DFT results

Formula; Symmetry; System; Method; Remark; Result; lab value
alpha-V2O5; Pmmn; Br substituting for O (1-fold site), 1 in 20; RS-DDH; -; "calculated widest gap near the Fermi level 1.507 eV; calculated gap between filled and empty levels 1.294 eV; net spin moment of the cell 1 μB; largest spin moment on one atom 0.648 μB"; undoped V2O5 (Pmmn): band gap 2.24 eV (single crystal)
InBiSb2Ga2Te9; Cm; -; rev-vdW-DF2; -; "density 6.646 g/cm³; mean distance to the nearest neighbour 2.910 Å; lattice constant a 19.98 Å; lattice constant b 4.238 Å; lattice constant c 13.76 Å; β of the conventional cell 127.3 °"; -
TaNbVW (110); F4̄3m; slab thickness = 9.0 Å; DFT-PBEsol; -; density of states within about 0.2 eV of the Fermi level 1.149 states/eV per atom; -
HfTaNb; I4mm; -; r2SCAN+SOC; -; "density of states within about 0.2 eV of the Fermi level 1.278 states/eV per atom; mean Fermi velocity 3.789 10⁵ m/s"; -
RhSbS₃; -; iridium dopant on a rhodium site in a sheet, on 1 of 8 sublattice sites; DFT-PBEsol; -; electron affinity 4.74 eV; -
HfTi₂Ni₂Si₃; Pm; manganese dopant on a nickel site (5-fold site), on 1 of 8 sublattice sites; DFT-r2SCAN; -; substitution energy 0.41 eV; -
ZrNiSi (112̄0); P6₃mc; slab thickness = 8.0 Å; DFT (LDA); -; work function 4.37 eV; -
Cu₈Sn (001); I4/mmm; slab thickness = 3.7 Å; HISS; doubtful: it includes the strain energy of another functional's geometry; surface energy 1.28 J/m²; -